Crystal, Space group, Case, Method, Remark, Surface energy γ [J m-2]
AlBNP, P3m1, "(112̄0) surface plane, 7.9 Å film", BEEF-vdW, doubtful: it includes the strain energy of another functional's geometry, 1.35